Calculated properties

n-butane (C4H10), -3.6% biaxial strain in the (001) plane, other dimensions held / DFT (LDA) / theoretical smallest direct gap 6.609 eV